Crystal & Symmetry & Method & Result \\
\hline
YbBrCl & Pnma & r2SCAN+rVV10 & atomic volume 23.7 Å³ per atom \\
LaPd3Pt2 & Cmmm, no. 65 & DFT-r2SCAN & formation energy from the elements -0.72 eV/atom \\
Li2EuGeS4 & I-42m, no. 121 & DFT-PBE & magnetic moment per atom 0.00 Bohr magnetons per atom \\
Au(AsF6)F2 & P-1, no. 2 & r2SCAN+D4 & formation energy from the elements -1.78 eV/atom \\
Gd2MoO6 & Ccce & DFT-PBE & atomic volume 13.7 Å³ per atom \\
Ti3In & Pmmn, no. 59 & DFT-r2SCAN & density 5.89 g cm⁻³; decomposition energy (negative if stable) 6 meV per atom; cohesion energy 4.30 eV/atom; DOS(E_F) 0.67 per eV per atom \\
Be2(PO4)F & Cc & DFT-r2SCAN & formation energy from the elements -2.85 eV/atom \\
Gd2RhIr & Fm-3m & DFT-r2SCAN & density 12.35 g cm⁻³; decomposition energy (negative if stable) -16 meV per atom; cohesion energy 5.95 eV/atom; DOS(E_F) 0.27 per eV per atom \\